{"compound": "monoclinic C6H22N2O6P2", "space_group": "P21/c", "method": "r²SCAN+rVV10", "V_zz at the P nucleus [×10²¹ V/m²]": 3.76, "η_Q(P)": 0.29, "V_zz at the N nucleus [×10²¹ V/m²]": 2.58, "η_Q(N)": 0.32, "unsigned quadrupole coupling constant (QCC) of N [MHz]": 1.28, "highest N NQR frequency [MHz]": 1.06}
{"compound": "BaFe(PO4)F2", "space_group": "P21/c", "method": "r²SCAN+U", "per-atom electron population of the occupied Ba(5p) states": 6.0, "centre of gravity of the occupied Ba 5p states with respect to the top of the valence band [eV]": -10.16, "per-atom electron population of the occupied Fe(3d) states": 5.6, "centre of gravity of the occupied Fe 3d states with respect to the top of the valence band [eV]": -6.07, "per-atom electron population of the occupied P(3p) states": 1.0, "centre of gravity of the occupied P 3p states with respect to the top of the valence band [eV]": -4.81}
{"compound": "tetragonal Ca2MnO3Cl", "space_group": "P4/nmm", "method": "r²SCAN+U+rVV10", "net spin moment [μB/atom]": 0.00}
{"compound": "Ce2Pb3Bi3", "space_group": "Pmmm", "method": "r²SCAN+rVV10", "ΔE_f [eV/atom]": -0.54}
{"compound": "trigonal AgMgRhF6 (silver magnesium rhodium fluoride)", "space_group": "P-31c", "method": "r2SCAN", "dE_g/dP [meV/GPa]": -62.1, "computed change in band gap per unit volumetric strain [eV]": 3.25, "computed volume deformation potential of the minimum direct band gap [eV]": 3.29, "bulk modulus (K) [GPa]": 52.3}
{"compound": "orthorhombic PuRe2SiC", "space_group": "Cmcm", "method": "r2SCAN", "Fermi-level density of states [per eV per atom]": 0.62}
{"compound": "monoclinic ScAsO3", "space_group": "C2/c", "method": "r2SCAN", "bulk modulus divided by modulus of rigidity": 1.79, "longitudinal elastic wave velocity (v_l) [km/s]": 5.96, "v_t [km/s]": 3.37, "mean acoustic wave velocity [km/s]": 3.75, "Debye temperature [K]": 467, "minimal lattice thermal conductivity (k_min) [W m-1 K-1]": 1.2}
{"compound": "triclinic C22H30FeO4", "space_group": "P-1", "method": "r2SCAN", "r2SCAN E_g w/o SOC [eV]": 3.26}
{"compound": "Ba2Sr2Cu3CoO12", "space_group": "Pm", "method": "r2SCAN", "ΔE_f [eV/atom]": -1.60}
{"compound": "rhombohedral Y4MgZnAl2 intermetallic", "space_group": "R-3m", "method": "r2SCAN", "plasma frequency [eV]": 2.87, "root mean square (RMS) electron velocity on the Fermi surface [×10⁵ m/s]": 3.69, "product of resistivity and mean free path [×10⁻¹⁶ Ω m²]": 23.8, "minimum plasma energy ħω_p [eV]": 2.76, "maximum plasma frequency [eV]": 3.08, "resistivity–mean free path product along the best axis [×10⁻¹⁶ Ω m²]": 21.8}
{"compound": "monoclinic CaBi4 intermetallic", "space_group": "C2/c", "method": "r²SCAN+rVV10", "⟨q_Bader⟩(Ca) [e]": 1.38, "⟨q_Bader⟩(Bi) [e]": -0.35}
{"compound": "MgCrN2", "space_group": "Pna21", "method": "HSE06", "computed E_g (direct) [eV]": 0.82}
{"compound": "tetragonal Ba2PdAu3Sb4 (barium palladium gold antimonide)", "space_group": "P-4m2", "method": "r²SCAN+rVV10", "per-atom electron population of the occupied Ba(5p) states": 6.0, "E_F-referenced center of mass of the occupied Ba 5p partial DOS [eV]": -13.81, "per-atom electron population of the occupied Pd(4d) states": 9.5, "E_F-referenced center of mass of the occupied Pd 4d partial DOS [eV]": -2.79, "per-atom electron population of the occupied Au(5d) states": 9.7, "E_F-referenced center of mass of the occupied Au 5d partial DOS [eV]": -5.10}
{"compound": "orthorhombic Ba3Tl4Sb4 (barium thallium antimonide)", "space_group": "Immm", "method": "r²SCAN+rVV10", "d_NN(Tl–Sb) [Å]": 3.02, "d_NN(Ba–Sb) [Å]": 3.60}
{"compound": "hexagonal CaCu3Zn2 intermetallic", "space_group": "P6/mmm", "method": "r2SCAN", "CIELAB lightness": 88, "CIELAB red-green coordinate a*": 3, "b* coordinate in CIELAB colour space": 12, "chroma in the CIE L*a*b* colour space": 12}
{"compound": "T-yttrium tantalate", "method": "r2SCAN", "remark": "elastically unstable", "elastic stiffness C16 [GPa]": -71.0}